Within DD-PBE0 on HSE06 geometries, the point defect Tc_{Mg} in periclase (MgO) (Q = +3, spin-1 state, approximately tetragonal D4h symmetry) is found to have a total spin-up minus spin-down population of the Mg atoms of 0.01 electrons, a total spin-up minus spin-down population of the O atoms of 0.41 electrons and a total spin-up minus spin-down population of the Tc atoms of 1.58 electrons.